r2SCAN+SOC predicts that ordered NaBr$_{0.2}$I$_{0.8}$ (1 1 0) (No. 139) (12.7-Å-thick slab) (remark: doubtful: it includes the strain energy of another functional's geometry) has a γ$_{surf}$ of 0.1 J m⁻².

vdW-DF-cx predicts that SrRuPb$_{2}$O$_{6}$ (0 0 1) (No. 14) (12.4-Å-thick slab) (remark: doubtful: it includes the strain energy of another functional's geometry) has a γ$_{surf}$ of 0.9 J m⁻².

HSE06 predicts that the (100) surface of BaMgAsF (P4/nmm) (13.1 Å film) has a γ$_{surf}$ of 0.8 J m⁻².

MACE-MPA-0 (machine-learned potential) predicts that NiCu$_{2}$Al (1 0 0) (No. 119) (3.6-Å-thick slab) has a γ$_{surf}$ of 1.6 J m⁻².

LDA gives Ba$_{6}$Au$_{2}$Al (1 0 0) (No. 69) (5.7-Å-thick slab) (remark: doubtful: it includes the strain energy of another functional's geometry) a γ$_{surf}$ of 0.6 J m⁻².

HSE06 gives CdZn$_{2}$Se$_{3}$ (0 1 0) (No. 9) (12.3-Å-thick slab) a γ$_{surf}$ of 0.3 J m⁻².

SevenNet-l3i5 (machine-learned potential) predicts that the (11-20) surface of TiNbC (R3m) (7.7 Å film) has a γ$_{surf}$ of 2.5 J m⁻².

LDA gives the (100) surface of Ta2PtPd4 (C2/m) (8.9 Å film) (remark: doubtful: it includes the strain energy of another functional's geometry) a γ$_{surf}$ of 2.7 J m⁻².

r2SCAN+SOC predicts that PtCu$_{2}$Al$_{2}$ (11-20) (No. 156) (6.1-Å-thick slab) (remark: doubtful: it includes the strain energy of another functional's geometry) has a γ$_{surf}$ of 1.4 J m⁻².

HSE06 gives NiCu$_{8}$ (0 0 1) (No. 139) (3.6-Å-thick slab) (remark: doubtful: it includes the strain energy of another functional's geometry) a γ$_{surf}$ of 1.5 J m⁻².

MACE-MPA-0 (machine-learned potential) gives Ba$_{3}$MgGe$_{2}$ (1 0 0) (No. 72) (11.5-Å-thick slab) a γ$_{surf}$ of 0.5 J m⁻².

SevenNet-0 (machine-learned potential) predicts that Pd$_{3}$AuZn (0 0 1) (No. 15) (9.0-Å-thick slab) has a γ$_{surf}$ of 1.1 J m⁻².